Calculated properties

We ran r2SCAN on Li7VAl7Si8 (space group F-43m) and found that its formation energy per atom is -0.1 eV/atom.
We ran r2SCAN on the (10-1) surface plane of GaLi2Mn2Te5 (space group C2, monoclinic) and found that its surface energy is 0.3 J m⁻².
When RuSb3Sr3 (space group Cmce, orthorhombic) is calculated with r2SCAN, the calculated E_g is 0.2 eV.
We ran r2SCAN on WRe3C4 (space group P-6m2) and found that its B_0 is 422 GPa.
We ran r2SCAN on Al3C2N (space group Cm, monoclinic) and found that its formation energy per atom is -0.6 eV/atom.
When MoN2Sn (space group Pmn21, orthorhombic) is calculated with r2SCAN+rVV10, the calculated E_g is 0.0 eV.
We ran r2SCAN+rVV10 on Se3Si2 (space group P-1, triclinic) and found that its calculated E_g is 2.6 eV.
We ran r2SCAN+rVV10 on LaLuTe3 (space group Fddd, orthorhombic) and found that its ρ_calc is 6.42 g/cc, its formation energy ΔE_cp relative to the most competing phases is 82 meV atom⁻¹ and its cohesive energy of the solid is 4.91 eV/atom.